DFT results

Within r²SCAN+rVV10, ZnGeI2F2 (space group C2) is found to have a dimensionless Fröhlich parameter α (electrons) of 4.49, an electron Fröhlich polaron binding energy E_pol of 99.5 meV, a dimensionless Fröhlich parameter α (holes) of 5.37, a Fröhlich polaron binding energy for holes of 119.3 meV, an average LO phonon energy of 20 meV and a zero-frequency permittivity ε(0) used in polaron modelling of 13.8. Within r²SCAN+rVV10, 2H-plumbous iodide is found to have a dimensionless Fröhlich parameter α (electrons) of 2.13, an electron Fröhlich polaron binding energy E_pol of 28.1 meV, a dimensionless Fröhlich parameter α (holes) of 3.37, a Fröhlich polaron binding energy for holes of 46.2 meV, a zero-frequency permittivity ε(0) used in polaron modelling of 16.6 and an average LO phonon energy of 13 meV. Within r²SCAN+rVV10, NaInBr2 (space group P4/mmm) is found to have a dimensionless Fröhlich parameter α (electrons) of 2.04, an electron Fröhlich polaron binding energy E_pol of 37.1 meV, a dimensionless Fröhlich parameter α (holes) of 1.69, a Fröhlich polaron binding energy for holes of 30.6 meV, an average LO phonon energy of 18 meV and a zero-frequency permittivity ε(0) used in polaron modelling of 18.7. inverse spinel magnesium orthostannate (space group Imma) was studied in r2SCAN meta-GGA, where its dimensionless Fröhlich parameter α (electrons) equals 1.41, its electron Fröhlich polaron binding energy E_pol equals 113.6 meV, its clamped-ion dielectric constant ε∞ for polaron modeling equals 3.24, its zero-frequency permittivity ε(0) used in polaron modelling equals 8.1 and its average LO phonon energy equals 79 meV. Within r2SCAN meta-GGA, zinc hexafluorostannate (ZnSnF6) (space group R-3) is found to have a dimensionless Fröhlich parameter α (electrons) of 3.57, an electron Fröhlich polaron binding energy E_pol of 174.1 meV, a dimensionless Fröhlich parameter α (holes) of 9.83, an average LO phonon energy of 46 meV, a clamped-ion dielectric constant ε∞ for polaron modeling of 2.26 and a zero-frequency permittivity ε(0) used in polaron modelling of 5.9. Within r2SCAN meta-GGA, Sr2ZnWO6 (space group I4/m) is found to have a dimensionless Fröhlich parameter α (electrons) of 4.15, an electron Fröhlich polaron binding energy E_pol of 293.1 meV, a dimensionless Fröhlich parameter α (holes) of 3.30, a Fröhlich polaron binding energy for holes of 230.9 meV, a clamped-ion dielectric constant ε∞ for polaron modeling of 4.40 and a zero-frequency permittivity ε(0) used in polaron modelling of 28.5. Within r2SCAN meta-GGA, Na4CdO3 (space group Imm2) is found to have a dimensionless Fröhlich parameter α (electrons) of 2.16, an electron Fröhlich polaron binding energy E_pol of 88.3 meV, a dimensionless Fröhlich parameter α (holes) of 10.28, an average LO phonon energy of 40 meV, a clamped-ion dielectric constant ε∞ for polaron modeling of 3.36 and a zero-frequency permittivity ε(0) used in polaron modelling of 10.3. Within r2SCAN meta-GGA, InGaTeO6 (space group P312) is found to have a dimensionless Fröhlich parameter α (electrons) of 1.20, an electron Fröhlich polaron binding energy E_pol of 80.7 meV, a dimensionless Fröhlich parameter α (holes) of 5.81, an average LO phonon energy of 66 meV, a clamped-ion dielectric constant ε∞ for polaron modeling of 3.98 and a zero-frequency permittivity ε(0) used in polaron modelling of 11.3.